Calculated properties

DFT-PBEsol predicts that orthorhombic dinickel germanide(010) (3.8 Å slab) has an electronic DOS in a window of about ±0.2 eV centered on the Fermi energy of 1.120 states/eV per atom.
DFT-PBEsol predicts that the (110) surface of AuAlGa (space group F-43m) (10.6 Å film) has an electronic DOS in a window of about ±0.2 eV centered on the Fermi energy of 0.342 states/eV per atom.